Simulation summary

## (010)-oriented orthorhombic Li4CuNCl2 surface (space group Immm), 14.7 Å film
HSE results
electron affinity: 1.38 eV

## (110)-oriented tetragonal KAuC2 surface (space group P4/mmm), 9.0 Å film
GGA-PBEsol results
electron affinity: 3.10 eV